Computed values

With HSE06, we obtain for Sb on Te's site in α-GeTe (space group R3m) (with the pure elements as reservoirs) (remark: not checked against measurements) a defect formation energy at mid-gap of 0.34 eV, a thermodynamically stable charge state at E_F = E_VBM + E_g/2 of -1 e and a formation energy E_f of the defect with charge -1 for a Fermi level at the top of the valence band of 0.71 eV.
With ωB97M-V//ωB97X-D3(BJ), we obtain for the reactant-side complex (gas-phase ligand exchange, RhCl(PF3)2 + Si2H6 → RhH(PF3)2 + SiH3SiH2Cl) (multiplicity: singlet) (remark: not checked against measurements) a ΔH_298 with respect to the isolated reactants of -95.4 kJ/mol.
Calculations on a lanthanum atom occupying a hafnium lattice site in HZO (space group #7) (polar orthorhombic phase, Hf and Zr in alternate (001) planes, charge 0, spin 1/2, about C1 symmetry, nucleus: Zr with 7 O at 2.03 to 2.27 Å, 2.27 Å from the atom with the most spin) with HSE06 (remark: a lower, rearranged state exists; the defect's images may have set the spin's place; the isotropic part is numerically unsure by about 3 MHz; the isotropic part lacks core polarization) yield an a_iso(⁹¹Zr) of 4.58 MHz.
Calculations on an isolated pair of neutral Na and Sn atoms (lowest electronic state found, classical scattering by the repulsive part of the potential, by centre-of-mass energy) with scalar-relativistic CCSD(T) (remark: not checked against measurements) yield a momentum transfer cross-section σ_mt at a collision energy of 100 eV of 3.62 Å², a momentum transfer cross-section σ_mt at a collision energy of 300 eV of 2.18 Å², a momentum transfer cross-section σ_mt at a collision energy of 1000 eV of 1.06 Å² and a momentum transfer cross-section σ_mt at a collision energy of 3000 eV of 0.502 Å².